[transition-state theory on HSE06-D3(BJ)//r2SCAN+rVV10] (101)-oriented α-cristobalite SiO2 with 4.9 single surface silanol groups per square nanometer, etch step (*O)SiF(CH3)2 + HCl(g) → *OH + SiClF(CH3)2(g) (HCl breaking the last Si-O back bond), 1.63 nm² slab model (remark: r2SCAN+rVV10 missed its lab check on barriers): log₁₀ of the barrier-crossing rate (s⁻¹ per free site) from the gas phase at 25 °C and 1 Torr = -13.3, log₁₀ of the barrier-crossing rate (s⁻¹ per free site) from the gas phase at 250 °C and 1 Torr = -6.5, log₁₀ of the barrier-crossing rate (s⁻¹ per free site) from the gas phase at 600 °C and 1 Torr = -2.7, log₁₀[k(25 °C)/s⁻¹] for reaction from the adsorbed complex = -10.2, log₁₀[k(250 °C)/s⁻¹] for reaction from the adsorbed complex = -0.7, log₁₀[k(600 °C)/s⁻¹] for reaction from the adsorbed complex = 4.4
[transition-state theory on rev-vdW-DF2//r2SCAN+rVV10] otherwise clean AlN(10-10) surface, reaction Ga(CH3)3(g) + NH2* → NH(Ga(CH3)2)* + CH4(g) (exchange with a surface group; the two bonds swap partners) at a surface Al atom, H on an adjacent N, 1.23 nm² surface cell (remark: not checked against measurements; other bonds change too; the reference surface relaxed to a lower form; the surface rearranged as it relaxed): log10 r (r in s⁻¹ per free site), from the gas phase at 1 Torr and 1100 °C = 3.0, log10 r (r in s⁻¹ per free site), from the gas phase at 1 Torr and 1350 °C = 2.6, log10 r (r in s⁻¹ per free site), from the gas phase at 1 Torr and 1600 °C = 2.3
[transition-state theory on rev-vdW-DF2//r2SCAN+rVV10] fluorinated m-HfO2(-111), F areal density 18.3 × 10¹⁴ cm⁻², ligand transfer F* + AlCl2(CH3) → Cl* + AlFCl(CH3), which hands Cl to a top Hf atom (originally bonded to 5 F and 3 O), A = 1.31 nm² per surface cell (remark: r2SCAN+rVV10 missed its lab check on barriers; a higher saddle may lie on the way; a lower path may exist; other bonds change too; the barrier may be largely the molecule's release from another site; the products lie above the transition state; the starting site has a lower form; the surface is metastable, as it has a lower form): log10 r (r in s⁻¹ per free site) from the gas phase at 1 Torr, 150 °C = -6.3, log10 r (r in s⁻¹ per free site) from the gas phase at 1 Torr, 250 °C = -5.3, log10 r (r in s⁻¹ per free site) from the gas phase at 1 Torr, 350 °C = -4.5, log10 of the rate coefficient in s⁻¹ for crossing the activation barrier from the adsorbed state, 150 °C = -5.5, log10 of the rate coefficient in s⁻¹ for crossing the activation barrier from the adsorbed state, 250 °C = -2.1, log10 of the rate coefficient in s⁻¹ for crossing the activation barrier from the adsorbed state, 350 °C = 0.2
[transition-state theory on HSE06-D3(BJ)//r2SCAN+rVV10] F-terminated Ge(100)-(2×1) (one F per dimer atom), etch step (*Ge)2GeF2 + HCl(g) → (*Ge)GeClF2 + *GeH (HCl breaking the Ge-Ge back bond; once the site has reacted with 1 F2), 1.28 nm² slab model (remark: r2SCAN+rVV10 missed its lab check on barriers): log₁₀ of the barrier-crossing rate (s⁻¹ per free site) from the gas phase at 25 °C and 1 Torr = -21.4, log₁₀ of the barrier-crossing rate (s⁻¹ per free site) from the gas phase at 250 °C and 1 Torr = -11.1, log₁₀ of the barrier-crossing rate (s⁻¹ per free site) from the gas phase at 600 °C and 1 Torr = -5.5, log₁₀[k(25 °C)/s⁻¹] for reaction from the adsorbed complex = -15.5, log₁₀[k(250 °C)/s⁻¹] for reaction from the adsorbed complex = -3.4, log₁₀[k(600 °C)/s⁻¹] for reaction from the adsorbed complex = 3.0
[transition-state theory on r2SCAN+rVV10] a-Si3N4 surface model with 4.3 NH2 sites and 4.3 NH sites per nm², etch step (*N)3Si(OH) + H2O(g) → (*N)2Si(OH)2 + *NH (H2O breaking the Si-N back bond), attack on the 1.79 Å bond of the Si with pre-reaction bonds to O (1.65 Å) and N (1.73, 1.78, 1.79 Å), in a cell of 1.16 nm² (remark: this method missed its lab check on barriers; its edge-sharing tetrahedra may be unusually reactive; one patch of a glass that a learned potential made; one site of one small amorphous model; the surface is metastable, as it has a lower form): log₁₀ of the barrier-crossing rate (s⁻¹ per free site) from the gas phase at 250 °C and 1 Torr = -0.5, log₁₀ of the barrier-crossing rate (s⁻¹ per free site) from the gas phase at 600 °C and 1 Torr = 0.1, log₁₀[k(25 °C)/s⁻¹] for reaction from the adsorbed complex = -3.5, log₁₀[k(250 °C)/s⁻¹] for reaction from the adsorbed complex = 3.3, log₁₀[k(600 °C)/s⁻¹] for reaction from the adsorbed complex = 6.9
[transition-state theory on RPBE//r2SCAN+rVV10] rutile-phase TiO2(110) without adsorbates, reaction H2 → H* + H* (dissociative adsorption), lateral cell area of 1.15 nm² (remark: r2SCAN+rVV10 missed its lab check on barriers; sensitive to the slab's thickness): log10 r (r in s⁻¹ per free site), from the gas phase at 1 Torr and 100 °C = -11.3, log10 r (r in s⁻¹ per free site), from the gas phase at 1 Torr and 200 °C = -8.2, log10 r (r in s⁻¹ per free site), from the gas phase at 1 Torr and 300 °C = -6.2, log10 r (r in s⁻¹ per free site), from the gas phase at 1 Torr and 400 °C = -4.8
[transition-state theory on rev-vdW-DF2//r2SCAN+rVV10] H-terminated Si(100)-(2×1) (one H per dimer atom), etch step (*Si)2(*SiH)Si• + HCl(g) → (*Si)2(*SiH)SiCl + H(g) (the dangling bond taking Cl from HCl), 1.18 nm² slab model (remark: r2SCAN+rVV10 missed its lab check on barriers; semilocal DFT tends to lower or remove radicals' barriers): log₁₀ of the barrier-crossing rate (s⁻¹ per free site) from the gas phase at 25 °C and 1 Torr = -2.8, log₁₀ of the barrier-crossing rate (s⁻¹ per free site) from the gas phase at 250 °C and 1 Torr = 0.1, log₁₀ of the barrier-crossing rate (s⁻¹ per free site) from the gas phase at 600 °C and 1 Torr = 1.9, log₁₀[k(25 °C)/s⁻¹] for reaction from the adsorbed complex = 2.3, log₁₀[k(250 °C)/s⁻¹] for reaction from the adsorbed complex = 6.9, log₁₀[k(600 °C)/s⁻¹] for reaction from the adsorbed complex = 9.4
[transition-state theory on ωB97M-V//r2SCAN+rVV10] unmodified α-Al2O3(0001) surface, etch step CH3Cl(g) → CH3 (on 1 O) + Cl (on 1 Al), with the surface's O-Al and O-Al formed (CH3Cl breaking its C-Cl bond), A = 1.37 nm² per surface cell (remark: not checked against measurements): log10 r (r in s⁻¹ per free site) from the gas phase at 1 Torr, 250 °C = -3.1, log10 r (r in s⁻¹ per free site) from the gas phase at 1 Torr, 600 °C = -1.2, log10 of the rate coefficient in s⁻¹ for crossing the activation barrier from the adsorbed state, 25 °C = -10.2, log10 of the rate coefficient in s⁻¹ for crossing the activation barrier from the adsorbed state, 250 °C = -0.7, log10 of the rate coefficient in s⁻¹ for crossing the activation barrier from the adsorbed state, 600 °C = 4.3
[transition-state theory on RPBE//r2SCAN+rVV10] unpassivated Pt(111) surface, reaction H2O → OH* + H* (dissociative adsorption), lateral cell area of 1.07 nm² (remark: r2SCAN+rVV10 missed its lab check on barriers; its electronic state is in doubt): log10 r (r in s⁻¹ per free site), from the gas phase at 1 Torr and 100 °C = -10.5, log10 r (r in s⁻¹ per free site), from the gas phase at 1 Torr and 200 °C = -7.8, log10 r (r in s⁻¹ per free site), from the gas phase at 1 Torr and 300 °C = -6.0, log10 r (r in s⁻¹ per free site), from the gas phase at 1 Torr and 400 °C = -4.7
[transition-state theory on r2SCAN+rVV10] bare θ-TaN(0001), ending in Ta, etch step CHF3(g) → CF (on 3 Ta) + F (on 1 Ta) + F (on 3 Ta) + H (on 1 Ta), where that H hasn't left its own atom, but only leans on the surface (CHF3 breaking its C-F bond), 0.89 nm² cell (remark: not checked against measurements; a structure isn't fully relaxed; its electronic state is in doubt; the surface is metastable, as it has a lower form): log10 r (r in s⁻¹ per free site) from the gas phase at 1 Torr, 25 °C = -3.9, log10 r (r in s⁻¹ per free site) from the gas phase at 1 Torr, 250 °C = -1.0, log10 r (r in s⁻¹ per free site) from the gas phase at 1 Torr, 600 °C = 0.8
[transition-state theory on RPBE//r2SCAN+rVV10] diamond(100)-(2×1), with one H on each dimer atom, etch step (*C)2(*CH)CH + HF(g) → (*C)2(*CH)CF + H2(g) (HF replacing H), 1.01 nm² cell (remark: r2SCAN+rVV10 missed its lab check on barriers): log₁₀ of the barrier-crossing rate (s⁻¹ per free site) from the gas phase at 25 °C and 1 Torr = -58.7, log₁₀ of the barrier-crossing rate (s⁻¹ per free site) from the gas phase at 250 °C and 1 Torr = -31.9, log₁₀ of the barrier-crossing rate (s⁻¹ per free site) from the gas phase at 600 °C and 1 Torr = -17.4
[transition-state theory on RPBE//r2SCAN+rVV10] amorphous Si2N2O with NH2, OH and NH surface densities of 1.7, 3.4 and 3.4 nm⁻², respectively, etch step (*N)(*O)2Si(NH2) + H2O(g) → (*N)(*O)2Si(OH) + NH3(g) (H2O replacing NH2), at the silicon atom that originally has 1.63 and 1.64 Å Si-O bonds and 1.71 and 1.72 Å Si-N bonds, losing the 1.71 Å bond, 1.18 nm² per cell (remark: r2SCAN+rVV10 missed its lab check on barriers; its edge-sharing tetrahedra may be unusually reactive; one patch of a glass that a learned potential made; one site of one small amorphous model; the surface is metastable, as it has a lower form): log₁₀ of the barrier-crossing rate (s⁻¹ per free site) from the gas phase at 250 °C and 1 Torr = -7.9, log₁₀ of the barrier-crossing rate (s⁻¹ per free site) from the gas phase at 600 °C and 1 Torr = -4.1, log₁₀[k(25 °C)/s⁻¹] for reaction from the adsorbed complex = -7.0, log₁₀[k(250 °C)/s⁻¹] for reaction from the adsorbed complex = 1.6
[transition-state theory on HSE06-D3(BJ)//r2SCAN+rVV10] rutile-structured GeO2 (110) surface without adsorbates, etch step CH2F2(g) → CH2F (on 1 O) + F (on 1 Ge) (CH2F2 breaking its C-F bond), 1.07 nm² slab model (remark: not checked against measurements; sensitive to the slab's thickness): log₁₀ of the barrier-crossing rate (s⁻¹ per free site) from the gas phase at 25 °C and 1 Torr = -12.6, log₁₀ of the barrier-crossing rate (s⁻¹ per free site) from the gas phase at 250 °C and 1 Torr = -6.8, log₁₀ of the barrier-crossing rate (s⁻¹ per free site) from the gas phase at 600 °C and 1 Torr = -3.5, log₁₀[k(25 °C)/s⁻¹] for reaction from the adsorbed complex = -10.7, log₁₀[k(250 °C)/s⁻¹] for reaction from the adsorbed complex = -0.8, log₁₀[k(600 °C)/s⁻¹] for reaction from the adsorbed complex = 4.5
[transition-state theory on RPBE//r2SCAN+rVV10] otherwise clean GaP(110), reaction PH3(g) + CH3* → PH2* + CH4(g) (exchange with a surface group; the molecule's H atom bonds to the surface group's C atom, and the rest of the molecule stays on the surface) at a surface Ga atom, H on an adjacent P atom, 1.25 nm² surface cell (remark: not checked against measurements): log10 of the barrier-crossing rate in s⁻¹ per vacant site from the gas phase at 400 °C and 1 Torr = -5.8, log10 of the barrier-crossing rate in s⁻¹ per vacant site from the gas phase at 550 °C and 1 Torr = -4.5, log10 of the barrier-crossing rate in s⁻¹ per vacant site from the gas phase at 700 °C and 1 Torr = -3.5
[transition-state theory on r2SCAN+rVV10] clean ZrN(100), etch step CF4(g) → CF3 (on 2 Zr) + F (on 1 Zr) (CF4 breaking its C-F bond), A = 1.36 nm² per surface cell (remark: not checked against measurements; its electronic state is in doubt): log10 r (r in s⁻¹ per free site) from the gas phase at 1 Torr, 25 °C = -2.4, log10 r (r in s⁻¹ per free site) from the gas phase at 1 Torr, 250 °C = 0.0, log10 r (r in s⁻¹ per free site) from the gas phase at 1 Torr, 600 °C = 1.6, log10 of the rate coefficient in s⁻¹ for crossing the activation barrier from the adsorbed state, 25 °C = 2.7, log10 of the rate coefficient in s⁻¹ for crossing the activation barrier from the adsorbed state, 250 °C = 7.2, log10 of the rate coefficient in s⁻¹ for crossing the activation barrier from the adsorbed state, 600 °C = 9.7
[transition-state theory on ωB97M-V//r2SCAN+rVV10] β-ZrF4(100) with one added ZrF4 unit, ligand transfer F* + AlCl(CH3)2 → CH3* + AlFCl(CH3), which hands CH3 to the added Zr atom (originally bonded to 6 F), 1.54 nm² cell (remark: r2SCAN+rVV10 missed its lab check on barriers; a higher saddle may lie on the way; a lower path may exist; a surface atom is also pulled from its site; the products lie above the transition state): log10 r (r in s⁻¹ per free site) from the gas phase at 1 Torr, 350 °C = 1.2, log10 of the rate coefficient in s⁻¹ for crossing the activation barrier from the adsorbed state, 150 °C = -2.2, log10 of the rate coefficient in s⁻¹ for crossing the activation barrier from the adsorbed state, 250 °C = 0.3, log10 of the rate coefficient in s⁻¹ for crossing the activation barrier from the adsorbed state, 350 °C = 2.0
[transition-state theory on RPBE//r2SCAN+rVV10] fluorinated wurtzite ZnO (10-10) surface with an F coverage of 11.9 nm⁻², ligand transfer F* + CH3COCl → Cl* + CH3COF, which hands Cl to a top Zn atom (originally bonded to 4 F and 1 O), A = 1.34 nm² per surface cell (remark: r2SCAN+rVV10 missed its lab check on barriers; a higher saddle may lie on the way; the barrier may be largely the molecule's release from another site; the surface is metastable, as it has a lower form): log10 r (r in s⁻¹ per free site) from the gas phase at 1 Torr, 150 °C = -11.8, log10 r (r in s⁻¹ per free site) from the gas phase at 1 Torr, 250 °C = -9.4, log10 r (r in s⁻¹ per free site) from the gas phase at 1 Torr, 350 °C = -7.7
[transition-state theory on ωB97M-V//r2SCAN+rVV10] clean InP(110), etch step PF3(g) → F (on 1 In) + PF2 (on 1 P) (PF3 breaking its P-F bond), A = 1.47 nm² per surface cell (remark: not checked against measurements; the saddle may be that of another motion): log10 r (r in s⁻¹ per free site) from the gas phase at 1 Torr, 25 °C = -2.5, log10 r (r in s⁻¹ per free site) from the gas phase at 1 Torr, 250 °C = -0.8, log10 r (r in s⁻¹ per free site) from the gas phase at 1 Torr, 600 °C = 0.3, log10 of the rate coefficient in s⁻¹ for crossing the activation barrier from the adsorbed state, 25 °C = 2.3, log10 of the rate coefficient in s⁻¹ for crossing the activation barrier from the adsorbed state, 250 °C = 6.5, log10 of the rate coefficient in s⁻¹ for crossing the activation barrier from the adsorbed state, 600 °C = 8.7
[transition-state theory on RPBE//r2SCAN+rVV10] otherwise hydrogen-covered GaN(0001) surface, reaction H2O(g) + CH3* → OH* + CH4(g) (exchange with a surface group; the molecule's H atom bonds to the surface group's C atom, and the rest of the molecule stays on the surface) at a surface Ga atom, 0.75 ML H coverage, H on an adjacent Ga, 1.05 nm² surface cell (remark: not checked against measurements): log10 r (r in s⁻¹ per free site), from the gas phase at 1 Torr and 700 °C = 1.0, log10 r (r in s⁻¹ per free site), from the gas phase at 1 Torr and 900 °C = 1.3, log10 r (r in s⁻¹ per free site), from the gas phase at 1 Torr and 1100 °C = 1.5, lg(k/s⁻¹), adsorbed state → TS, at 700 °C = 8.8, lg(k/s⁻¹), adsorbed state → TS, at 900 °C = 9.5, lg(k/s⁻¹), adsorbed state → TS, at 1100 °C = 10.0
[transition-state theory on HSE06-D3(BJ)//r2SCAN+rVV10] 4H-SiC(0001) with every top-layer Si capped by one OH, reaction O-H* + TiCl4 → O-TiCl3* + HCl (first ligand exchange), lateral cell size 0.98 nm² (remark: r2SCAN+rVV10 missed its lab check on barriers; a higher saddle may lie on the way; on the hexagonally stacked one of this polytype's two terraces): log10 of the barrier-crossing rate in s⁻¹ per vacant site from the gas phase at 100 °C and 1 Torr = -3.6, log10 of the barrier-crossing rate in s⁻¹ per vacant site from the gas phase at 200 °C and 1 Torr = -2.9, log10 of the barrier-crossing rate in s⁻¹ per vacant site from the gas phase at 300 °C and 1 Torr = -2.5, log10 of the barrier-crossing rate in s⁻¹ per vacant site from the gas phase at 400 °C and 1 Torr = -2.1, log10(kf/s⁻¹) at 100 °C starting from the adsorbed pre-reaction complex = 1.2, log10(kf/s⁻¹) at 200 °C starting from the adsorbed pre-reaction complex = 3.2
[transition-state theory on rev-vdW-DF2//r2SCAN+rVV10] GaAs(110) with adsorbed OH (one per top Ga) and H (one per top As), reaction O-H* + AlMe3 → O-AlMe2* + CH4 (first ligand exchange), lateral cell area of 1.35 nm² (remark: r2SCAN+rVV10 missed its lab check on barriers): log10 r (r in s⁻¹ per free site), from the gas phase at 1 Torr and 300 °C = 4.3, log10 r (r in s⁻¹ per free site), from the gas phase at 1 Torr and 400 °C = 3.5, lg(k/s⁻¹), adsorbed state → TS, at 100 °C = 4.2, lg(k/s⁻¹), adsorbed state → TS, at 200 °C = 6.1, lg(k/s⁻¹), adsorbed state → TS, at 300 °C = 7.4, lg(k/s⁻¹), adsorbed state → TS, at 400 °C = 8.2
[transition-state theory on rev-vdW-DF2//r2SCAN+rVV10] clean (110) surface of GaAs, reaction PH3(g) → PH2* + H* (dissociative adsorption; PH2 goes to the Ga atom and H to the P atom) at two bonded surface atoms (bare Ga and bare P), lateral cell area of 1.35 nm² (remark: r2SCAN+rVV10 missed its lab check on barriers): log10 r (r in s⁻¹ per free site), from the gas phase at 1 Torr and 400 °C = -1.3, log10 r (r in s⁻¹ per free site), from the gas phase at 1 Torr and 550 °C = -0.5, log10 r (r in s⁻¹ per free site), from the gas phase at 1 Torr and 700 °C = 0.0, lg(k/s⁻¹), adsorbed state → TS, at 400 °C = 4.3, lg(k/s⁻¹), adsorbed state → TS, at 550 °C = 5.8, lg(k/s⁻¹), adsorbed state → TS, at 700 °C = 6.8
[transition-state theory on ωB97M-V//r2SCAN+rVV10] hydroxylated rutile SnO2(110) with terminal OH at 4.7 nm⁻² and bridging OH at 4.7 nm⁻², reaction O-SnBr3* + H2O → O-SnBr2(OH)* + HBr (co-reactant's ligand exchange; following O-H* + SnBr4 → O-SnBr3* + HBr; the grafted Sn is bonded to one O and one OH of the surface), lateral cell area of 1.29 nm² (remark: r2SCAN+rVV10 missed its lab check on barriers; sensitive to the slab's thickness; the products lie above the transition state): log10 r (r in s⁻¹ per free site), from the gas phase at 1 Torr and 100 °C = -2.6, log10 r (r in s⁻¹ per free site), from the gas phase at 1 Torr and 200 °C = -1.7, log10 r (r in s⁻¹ per free site), from the gas phase at 1 Torr and 300 °C = -1.1, log10 r (r in s⁻¹ per free site), from the gas phase at 1 Torr and 400 °C = -0.7, lg(k/s⁻¹), adsorbed state → TS, at 100 °C = 0.9, lg(k/s⁻¹), adsorbed state → TS, at 200 °C = 3.3
[transition-state theory on rev-vdW-DF2//r2SCAN+rVV10] amorphous Ta2O5 with a surface OH density of 4.7 nm⁻², reaction O-TaCl4* + H2O → O-TaCl3(OH)* + HCl (co-reactant's ligand exchange; following O-H* + TaCl5 → O-TaCl4* + HCl; the grafted Ta is bonded to one O of the surface; one surface proton has also moved), lateral cell size 1.27 nm² (remark: r2SCAN+rVV10 missed its lab check on barriers; one patch of a glass that a learned potential made; the barrier may be largely the molecule's release from another site; the products lie above the transition state; the reference surface relaxed to a lower form): log10 of the barrier-crossing rate in s⁻¹ per vacant site from the gas phase at 200 °C and 1 Torr = 1.3, log10 of the barrier-crossing rate in s⁻¹ per vacant site from the gas phase at 300 °C and 1 Torr = 1.4, log10 of the barrier-crossing rate in s⁻¹ per vacant site from the gas phase at 400 °C and 1 Torr = 1.5, log10(kf/s⁻¹) at 100 °C starting from the adsorbed pre-reaction complex = 1.1, log10(kf/s⁻¹) at 200 °C starting from the adsorbed pre-reaction complex = 3.4, log10(kf/s⁻¹) at 300 °C starting from the adsorbed pre-reaction complex = 4.9
[transition-state theory on r2SCAN+rVV10] Si0.5Ge0.5(100)-(2×1), with one H on each dimer atom, etch step (*Ge)2(*SiH)Ge• + CH3Cl(g) → (*Ge)2(*SiH)GeCl + CH3(g) (the dangling bond taking Cl from CH3Cl), 1.22 nm² cell (remark: this method missed its lab check on barriers; one random arrangement of the alloy; semilocal DFT tends to lower or remove radicals' barriers): log₁₀ of the barrier-crossing rate (s⁻¹ per free site) from the gas phase at 25 °C and 1 Torr = 0.2, log₁₀ of the barrier-crossing rate (s⁻¹ per free site) from the gas phase at 250 °C and 1 Torr = 1.8, log₁₀ of the barrier-crossing rate (s⁻¹ per free site) from the gas phase at 600 °C and 1 Torr = 2.9, log₁₀[k(25 °C)/s⁻¹] for reaction from the adsorbed complex = 6.0, log₁₀[k(250 °C)/s⁻¹] for reaction from the adsorbed complex = 8.9, log₁₀[k(600 °C)/s⁻¹] for reaction from the adsorbed complex = 10.6
[transition-state theory on rev-vdW-DF2//r2SCAN+rVV10] m-WO3(001) (clean), reaction NH3 → NH2* + H* (dissociative adsorption), lateral cell area of 1.08 nm² (remark: r2SCAN+rVV10 missed its lab check on barriers; the saddle may be that of another motion): log10 r (r in s⁻¹ per free site), from the gas phase at 1 Torr and 400 °C = -2.4, lg(k/s⁻¹), adsorbed state → TS, at 100 °C = -12.3, lg(k/s⁻¹), adsorbed state → TS, at 200 °C = -7.0, lg(k/s⁻¹), adsorbed state → TS, at 300 °C = -3.4, lg(k/s⁻¹), adsorbed state → TS, at 400 °C = -0.9